PET-MAD-S 1.6 (machine-learned potential) run on Pb2BiInS5 (space group Cmc21) (remark: doubtful: it relaxed to a cell whose proportions differ from the given one's by over 8%; without LO-TO splitting) finished: highest phonon wavenumber at q = 0 (without LO–TO splitting) = 343 1/cm
PET-OMat-S (machine-learned potential) run on CdTe2Zn (space group Pmm2, no. 25), (001) plane strained biaxially by +1% (remark: without LO-TO splitting) finished: highest phonon wavenumber at q = 0 (without LO–TO splitting) = 177 1/cm
r2SCAN+rVV10 run on MnS4Sn (space group P2/m, no. 10), +4.5% shear deformation between [010] and [001] (remark: without LO-TO splitting) finished: highest phonon wavenumber at q = 0 (without LO–TO splitting) = 358 1/cm
GGA-PBEsol run on MgTiRhGa (space group F-43m) (remark: without LO-TO splitting) finished: highest phonon wavenumber at q = 0 (without LO–TO splitting) = 341 1/cm
rev-vdW-DF2 run on AlPSeSi (space group P3m1, no. 156) (remark: without LO-TO splitting) finished: highest phonon wavenumber at q = 0 (without LO–TO splitting) = 502 1/cm
HSE06 hybrid DFT run on CuGaRhTi (space group F-43m, no. 216), (111) plane strained biaxially by +2.4% (remark: without LO-TO splitting) finished: highest phonon wavenumber at q = 0 (without LO–TO splitting) = 239 1/cm
MACE-MPA-0 (machine-learned potential) run on Cu2SnGeTe4 (space group Fmm2), on the lattice of Na2SnGeTe4 (remark: without LO-TO splitting) finished: highest phonon wavenumber at q = 0 (without LO–TO splitting) = 152 1/cm
HSE06 hybrid DFT run on F8LaLi5 (space group I-4m2, no. 119) (remark: without LO-TO splitting) finished: highest phonon wavenumber at q = 0 (without LO–TO splitting) = 544 1/cm
PET-OMAD-S (machine-learned potential) run on Ga6AlAsSb6 (space group Imm2), +0.5% uniaxial strain along [100] (remark: without LO-TO splitting) finished: highest phonon wavenumber at q = 0 (without LO–TO splitting) = 318 1/cm
r2SCAN+D3(BJ)-ATM run on HRbS (space group P21/m, no. 11), (010) plane strained biaxially by +0.75% (remark: without LO-TO splitting) finished: highest phonon wavenumber at q = 0 (without LO–TO splitting) = 2658 1/cm
rVV10 run on HfSSe (space group P3m1), at 8 GPa (remark: without LO-TO splitting) finished: highest phonon wavenumber at q = 0 (without LO–TO splitting) = 344 1/cm
PET-MAD-S 1.6 (machine-learned potential) run on As2BRb3 (space group C2/c, no. 15) (remark: without LO-TO splitting) finished: highest phonon wavenumber at q = 0 (without LO–TO splitting) = 999 1/cm
HSE06 hybrid DFT run on MgB2SeS3 (space group Cm), +0.75% biaxial strain in the (100) plane (remark: without LO-TO splitting) finished: highest phonon wavenumber at q = 0 (without LO–TO splitting) = 798 1/cm
GGA-PBEsol run on zinc-blende CdSe (space group F-43m), -1% biaxial strain in the (110) plane (remark: without LO-TO splitting) finished: highest phonon wavenumber at q = 0 (without LO–TO splitting) = 171 1/cm [expt.: unstrained CdSe (zincblende, F-43m): zone-centre TO phonon = 169 cm⁻¹ (300 K)]
DFT-LDA run on NbTa3 (space group Immm, no. 71), at p = 8 GPa (remark: without LO-TO splitting) finished: highest phonon wavenumber at q = 0 (without LO–TO splitting) = 206 1/cm
rVV10 run on Cl4SeW (space group P-1, no. 2) (remark: without LO-TO splitting) finished: highest phonon wavenumber at q = 0 (without LO–TO splitting) = 367 1/cm
r2SCAN meta-GGA run on Cd2P3SbSn2 (space group C2, no. 5), (010) plane strained biaxially by +1.5% (remark: without LO-TO splitting) finished: highest phonon wavenumber at q = 0 (without LO–TO splitting) = 320 1/cm
MACE-MPA-0 (machine-learned potential) run on C2NTi3 (space group P-3m1, no. 164) (remark: without LO-TO splitting) finished: highest phonon wavenumber at q = 0 (without LO–TO splitting) = 684 1/cm
MACE-MPA-0 (machine-learned potential) run on AgBr6Cs2Lu (space group Fm-3m, no. 225) (remark: without LO-TO splitting) finished: highest phonon wavenumber at q = 0 (without LO–TO splitting) = 174 1/cm
r2SCAN+D3(BJ) run on Pt2Se4Te2Ti (space group P-3m1, no. 164), -1% strain applied along the [11-20] axis (remark: without LO-TO splitting) finished: highest phonon wavenumber at q = 0 (without LO–TO splitting) = 281 1/cm
GGA-PBEsol run on CN3NbTi3 (space group P3m1, no. 156) (remark: without LO-TO splitting) finished: highest phonon wavenumber at q = 0 (without LO–TO splitting) = 656 1/cm
r2SCAN meta-GGA run on Cu3Mg2S4Te (space group R3m, no. 160), +3% strain along the [0001] axis, no transverse cell relaxation (remark: without LO-TO splitting) finished: highest phonon wavenumber at q = 0 (without LO–TO splitting) = 395 1/cm
PET-OMAD-S (machine-learned potential) run on HfScZn2 (space group Fm-3m, no. 225), cell parameters taken from HfTiZn2 (remark: without LO-TO splitting) finished: highest phonon wavenumber at q = 0 (without LO–TO splitting) = 264 1/cm
PET-OMat-S (machine-learned potential) run on AuBi2Ni (space group P-3m1, no. 164), cell parameters taken from NiAuSn2 (remark: without LO-TO splitting) finished: highest phonon wavenumber at q = 0 (without LO–TO splitting) = 235 1/cm